Simulation summary

| formula | space group | functional | result |
|---|---|---|---|
| Tl4AtCl3 | Cmmm, No. 65 | r2SCAN+rVV10 | me* along b 0.35 m_0; electron effective mass along [100] 0.38 m_0; electron effective mass along the c axis 0.39 m_0 |
| K3EuGe3O8(OH)2 | Pnma | r²SCAN | electron effective mass along [100] 6.6 m_0; electron effective mass along the c axis 10 m_0 |